Calculated properties

compound & symmetry & case & theory & remark & result \\
\hline
Cu2 Se2 Te1 Ti1 & No. 44 & ε$_{biax}$ = +3% in the (001) plane & SevenNet-0 (machine-learned potential) & - & average volume per atom 24.6 Å³/atom \\
As1 Ni3 Sr4 & No. 25 & - & HSE06 & - & computed band-gap energy 0.00 eV \\
Co1 Ga5 La3 & No. 189 & - & PBEsol & - & average volume per atom 21.0 Å³/atom \\
Fe2 Mg3 Y4 & No. 10 & - & MACE-MPA-0 (machine-learned potential) & without LO-TO splitting & highest optical phonon frequency at Γ 247 cm-1 \\
Ag4 Cd1 La5 & No. 123 & - & HSE06 & - & computed band-gap energy 0.00 eV \\
Mg2 N4 P1 V1 & No. 42 & - & r2SCAN & - & electronic DOS in a window of about ±0.4 eV centered on the Fermi energy 0.215 states/eV per atom; max. atomic spin moment m$_s$ 1.637 Bohr magnetons \\
Yb2O2S & P-3m1 & - & WC & - & computed band-gap energy 0.00 eV \\
Al1 Hf1 Pt2 & No. 225 & - & PET-OMAD-S (machine-learned potential) & - & enthalpy of formation -1.00 eV per atom \\
Dy1 Fe25 Pr4 & No. 65 & - & PBE & - & lattice parameter a 5.138 Å; b-axis length 44.44 Å; unit cell dimension c 3.920 Å \\
O6 Pd3 Zn1 & No. 65 & ε_[010] = -1.5%, uniaxial & HSE06 & - & distance from O to its farthest first-shell neighbor 2.154 Å; mean strain normal to the load axis 0.476 % \\
Mg2Ru3O8 & C2/m & - & HSE06 & - & max. atomic spin moment m$_s$ 1.361 Bohr magnetons \\
VTiAs2 & Pmc2_1 & on the lattice of VCrAs2 & PBEsol & - & Debye temperature from elastic constants 533.8 K \\